Simulation summary

[r2SCAN] Ni2CuIn [#119]: atomic volume = 13 Å3/atom
[MACE-MPA-0 (machine-learned potential)] Cd2OS [I-42d]: atomic volume = 21 Å3/atom